First-principles data

Crystal  Symmetry  Method  ΔE_f [eV/atom]
TiGeTe4  Cmc2_1, orthorhombic  rev-vdW-DF2  -0.4
ordered PtSe0.5S0.5  P-4m2, tetragonal  r2SCAN+rVV10  -0.4
Ga2CuAsTe2  I-4m2, tetragonal  r2SCAN  -0.4
Cr2LiB6  P6/mmm, hexagonal  r2SCAN  -0.3